First-principles data

DFT (r2SCAN) gives decohesion at a (111) layer of interstitial boron atoms in Cu in No. 225 (B areal density 4.52 nm⁻², i.e. 1 per 4 in-plane primitive cells, uncharged cell, interlayer spacing 2.06 Å at the cut) (remark: not checked against measurements; a lower form of the guests in the crystal wasn't tried) a relaxed ΔW_sep per B atom (bulk-to-surface E_seg, negative if embrittling) of -0.31 eV and a relaxed (W_sep − W_sep,pure)/W_sep,pure of -7.2 %.